Calculated properties

Compound & Space group & Functional & Remark & Result \\
\hline
trigonal NbSiCSn & P3m1 & AM05 & doubtful: it includes the strain energy of another functional's geometry & energy of formation 0.68 eV per atom \\
hexagonal ordered Si0.5Ge0.5 & P6_3/mmc & GFN1-xTB (tight binding) & - & volume 18.6 Å³ per atom \\